MgBeSiC2 (P3m1) was studied in r2SCAN meta-GGA, where its calculated density equals 2.99 g/cm³, its E_hull (compound itself excluded from the hull) equals 59 meV per atom and its cohesive energy equals 5.23 eV atom⁻¹.
Within HSE06 hybrid DFT, Li2MgHfO4 (P2/c) is found to have a calculated E_g^dir of 6.83 eV.
When SiC (phase not stated) is measured, the formation enthalpy is -66.98 kJ/mol, or -0.3471 eV/atom (298 K). Within r2SCAN meta-GGA, carborundum (P-3m1) (spin-unpolarized) is found to have a formation enthalpy of -0.23 eV atom⁻¹.
MgTh2N3 (Immm) was studied in r2SCAN meta-GGA, where its volume equals 15.2 A^3/atom.
Ti6RhGa (F4132) was studied in r2SCAN meta-GGA, where its modulus of elasticity in shear equals 53 GPa and its tensile modulus equals 141 GPa.
Within r2SCAN+rVV10, MgZn2TeSe2 (I-4m2) is found to have a calculated density of 4.78 g/cm³, an E_hull (compound itself excluded from the hull) of 32 meV per atom and a cohesive energy of 3.10 eV atom⁻¹.
Within r2SCAN+rVV10, CsIr4Al3Si (P4/nmm) is found to have a calculated density of 10.59 g/cm³, an E_hull (compound itself excluded from the hull) of 32 meV per atom, a cohesive energy of 6.05 eV atom⁻¹ and a Fermi-level density of states of 0.24 per eV per atom.
Within r2SCAN meta-GGA, the (0001) Pt4AgAu surface (P3m1) is found to have a specific surface energy of 1.05 J/m^2.
Y6Ni16Si7 (Fm-3m) was studied in r2SCAN meta-GGA, where its calculated energy gap equals 0.00 eV.
Mg2HgTe3 (Cc) was studied in r2SCAN+rVV10, where its net magnetic moment μ equals 0.00 μB/atom.
Within r2SCAN meta-GGA, Ba4W3TeO16 (P-4) is found to have an electronic contribution to the dielectric constant from r2SCAN of 3.26.
Within r2SCAN meta-GGA, Li3Ti3Ta5Ir8Si8 (R3m) is found to have a calculated density of 11.27 g/cm³ and an E_hull (compound itself excluded from the hull) of 29 meV per atom.
Experimentally, LiBaF3 (Pm-3m) has a density of 5.2 g/cm³. Within r2SCAN meta-GGA, barium lithium fluoride (Pm-3m) is found to have a calculated density of 5.29 g/cm³, an E_hull (compound itself excluded from the hull) of -18 meV per atom and a cohesive energy of 5.05 eV atom⁻¹.
Within r2SCAN meta-GGA, the (311) Ru2VGa surface (Fm-3m) is found to have a specific surface energy of 3.06 J/m^2.
the (221) Ba2SrSi4 surface (P42/mnm) was studied in r2SCAN meta-GGA, where its specific surface energy equals 0.65 J/m^2.
Within r2SCAN meta-GGA, PtTi9O20 (I-4) is found to have a calculated density of 4.55 g/cm³, an E_hull (compound itself excluded from the hull) of 37 meV per atom and a cohesive energy of 6.51 eV atom⁻¹.